Calculations on the (10-10) surface of wurtzite CdS [P63mc] (3.6 Å film) with DFT-r2SCAN yield a CBM depth below vacuum of 3.57 eV. Measurements on CdS (P63mc) find an electron affinity of 4.5 eV (n-type).
Calculations on a neutral rubidium interstitial in rhombohedral RbLuOS [R3m, rhombohedral] (28-atom host supercell, chemical potentials taken from the elemental phases) with DFT-PBE yield an E_form of 4.65 eV.
Calculations on K substituting for Sr in SrGa2 [P6/mmm] (1 in 8) with SevenNet-l3i5 (machine-learned potential) yield a ΔE_sub of 1.25 eV.
Calculations on a (010)-oriented surface of orthorhombic CsCNO [Pnma, orthorhombic] (9.6 Å slab) with DFT-PBE yield an ionisation energy of 5.50 eV.